TiW2Re (Immm), (112) surface by RPA, on RPBE's structures → RPA adsorption energy of CO -2.03 eV